Calculated properties

- InAs (F-43m) with a substitutional germanium concentration of 1.1×10²¹ cm⁻³ (6.25% of the arsenic sublattice), periodic array of neutral dopants, at the undoped r2SCAN+rVV10 lattice, no spin-orbit coupling: TASK on r2SCAN geometries (remark: not checked against measurements) dopant scattering strength for holes 0.26 eV from the band edge at scattering vector 0.73 Å⁻¹, as rms matrix element times cell volume 130 eV Å³
- Nb-doped 2H-WS$_2$ (P63/mmc) with 4.17% of W sites substituted (7.7×10²⁰ cm⁻³), bulk layered crystal, periodic array of neutral dopants, at the undoped r2SCAN+rVV10 lattice, no spin-orbit coupling: HSE06 on r2SCAN+rVV10 geometries (remark: not checked against measurements) dopant scattering strength for holes 0.67 eV from the band edge at scattering vector 0.66 Å⁻¹, as rms matrix element times cell volume 89 eV Å³
- F-43m SiGe containing 7.3×10²⁰ cm⁻³ of Tl_Ge defects (3.12% of Ge sites), ordered alloy, periodic array of neutral dopants, at the undoped r2SCAN lattice, no spin-orbit coupling: TASK on r2SCAN geometries (remark: not checked against measurements) dopant scattering strength for holes 0.34 eV from the band edge at scattering vector 0.57 Å⁻¹, as rms matrix element times cell volume 140 eV Å³
- GaAs (F-43m) with a substitutional carbon concentration of 1.4×10²¹ cm⁻³ (6.25% of the arsenic sublattice), periodic array of neutral dopants, at the undoped r2SCAN lattice, no spin-orbit coupling: HSE06 on r2SCAN geometries (remark: not checked against measurements) dopant scattering strength for holes 0.29 eV from the band edge at scattering vector 0.78 Å⁻¹, as rms matrix element times cell volume 54 eV Å³
- 3C-SiC (F-43m) containing 1.5×10²¹ cm⁻³ of substitutional Ga_Si (3.12% of the Si sublattice), periodic array of neutral dopants, at the undoped r2SCAN lattice, no spin-orbit coupling: TASK on r2SCAN geometries (remark: not checked against measurements) dopant scattering strength for holes 0.16 eV from the band edge at scattering vector 0.72 Å⁻¹, as rms matrix element times cell volume 43 eV Å³
- Nb-doped 2H-MoS$_2$ (P63/mmc) with 4.17% of Mo sites substituted (7.7×10²⁰ cm⁻³), bulk layered crystal, periodic array of neutral dopants, at the undoped r2SCAN+rVV10 lattice, no spin-orbit coupling: HSE06 on r2SCAN+rVV10 geometries (remark: not checked against measurements) dopant scattering strength for holes 0.62 eV from the band edge at scattering vector 0.66 Å⁻¹, as rms matrix element times cell volume 100 eV Å³
- F-43m GaAs containing 3.4×10²⁰ cm⁻³ of Ge_As defects (1.56% of As sites), periodic array of neutral dopants, at the undoped r2SCAN lattice, no spin-orbit coupling: TASK on r2SCAN geometries (remark: not checked against measurements) dopant scattering strength for holes 0.20 eV from the band edge at scattering vector 0.48 Å⁻¹, as rms matrix element times cell volume 68 eV Å³
- F-43m InAs containing 2.8×10²⁰ cm⁻³ of Mg_In defects (1.56% of In sites), periodic array of neutral dopants, at the undoped r2SCAN+rVV10 lattice, no spin-orbit coupling: LAK on r2SCAN geometries (remark: not checked against measurements) dopant scattering strength for holes 0.17 eV from the band edge at scattering vector 0.45 Å⁻¹, as rms matrix element times cell volume 21 eV Å³
- F-43m InAs containing 5.6×10²⁰ cm⁻³ of Ge_As defects (3.12% of As sites), periodic array of neutral dopants, at the undoped r2SCAN+rVV10 lattice, no spin-orbit coupling: r²SCAN (remark: not checked against measurements) dopant scattering strength for holes 0.24 eV from the band edge at scattering vector 0.52 Å⁻¹, as rms matrix element times cell volume 86 eV Å³
- 4H-SiC (P63mc) doped with 7.6×10²⁰ cm⁻³ Al (1.56% of the Si sublattice), periodic array of neutral dopants, site beside 4 C (hexagonal), at the undoped r2SCAN lattice, site symmetry 3m, no spin-orbit coupling: LAK on r2SCAN geometries (remark: not checked against measurements; another form is close in energy, and other methods may prefer it) dopant scattering strength for holes 0.14 eV from the band edge at scattering vector 0.59 Å⁻¹, as rms matrix element times cell volume 81 eV Å³
- Ge (Fd-3m) with In on 3.12% of the Ge sites (1.4×10²¹ cm⁻³), periodic array of neutral dopants, at the undoped r2SCAN lattice, no spin-orbit coupling, conduction band edge taken at L: HSE06 on r2SCAN geometries (remark: not checked against measurements) dopant scattering strength for holes 0.40 eV from the band edge at scattering vector 0.78 Å⁻¹, as rms matrix element times cell volume 120 eV Å³
- indium-doped Si$_3$Ge (P-4m2) containing 1.9×10²⁰ cm⁻³ of substitutional In_Ge (1.56% of that sublattice), ordered alloy, periodic array of neutral dopants, at the undoped r2SCAN lattice, no spin-orbit coupling: LAK on r2SCAN geometries (remark: not checked against measurements) dopant scattering strength for holes 0.08 eV from the band edge at scattering vector 0.40 Å⁻¹, as rms matrix element times cell volume 360 eV Å³
- InAs (F-43m) with Zn on 3.7% of the In sites (6.6×10²⁰ cm⁻³), periodic array of neutral dopants, at the undoped r2SCAN+rVV10 lattice, no spin-orbit coupling: r²SCAN (remark: not checked against measurements) dopant scattering strength for holes 0.28 eV from the band edge at scattering vector 0.60 Å⁻¹, as rms matrix element times cell volume 12 eV Å³
- Si (Fd-3m) with Ga on 1.56% of the Si sites (7.7×10²⁰ cm⁻³), periodic array of neutral dopants, at the undoped r2SCAN lattice, no spin-orbit coupling: r²SCAN (remark: not checked against measurements) dopant scattering strength for holes 0.29 eV from the band edge at scattering vector 0.58 Å⁻¹, as rms matrix element times cell volume 73 eV Å³
- germanium (space group Fd-3m) substitutionally doped with boron to 6.8×10²⁰ atoms/cm³ (1.56 atomic percent), periodic array of neutral dopants, at the undoped r2SCAN lattice, no spin-orbit coupling, conduction band edge taken at L: TASK on r2SCAN geometries (remark: not checked against measurements) dopant scattering strength for holes 0.38 eV from the band edge at scattering vector 0.55 Å⁻¹, as rms matrix element times cell volume 42 eV Å³
- InP (F-43m) with Be on 3.7% of the In sites (7.3×10²⁰ cm⁻³), periodic array of neutral dopants, at the undoped r2SCAN+rVV10 lattice, no spin-orbit coupling: TASK on r2SCAN geometries (remark: not checked against measurements) dopant scattering strength for holes 0.28 eV from the band edge at scattering vector 0.62 Å⁻¹, as rms matrix element times cell volume 5 eV Å³